First-principles data

## gas-phase dissociative attachment (e + HfH3(SH) → SH⁻ + HfH3)
PBE0-D3(BJ)//ωB97X-D3(BJ) results
remark: not checked against measurements
thermodynamic threshold energy at 0 K: 2.09 eV